Task: estimate the hybrid DFT (HSE06) result for the complex formed by Hf-site W and the H interstitial in ZrHfO4 (space group Pc, No. 7) (polar orthorhombic phase, Hf and Zr in alternate (001) planes, charge +1, spin 1, about C1 symmetry, nucleus: Zr with 7 O at 2.03 to 2.27 Å, 3.37 Å from the atom with the most spin) (remark: hardly checked against measurements for such a metal; the isotropic part is numerically unsure by about 3 MHz; the isotropic part lacks core polarization).
Answer: isotropic component of the ⁹¹Zr hyperfine tensor -7.60 MHz

Q: What does hybrid DFT (HSE06) give for the complex formed by Zr-site Mg and Zr-site Ti in monoclinic ZrO2 (space group P2_1/c, No. 14) (charge -1, spin 1/2, about C1 symmetry, nucleus: Zr with 7 O at 2.06 to 2.26 Å, 2.26 Å from the atom with the most spin) (remark: this charge is never the stable one; the isotropic part is numerically unsure by about 3 MHz; the isotropic part lacks core polarization)?
A: The isotropic component of the ⁹¹Zr hyperfine tensor is 11.5 MHz.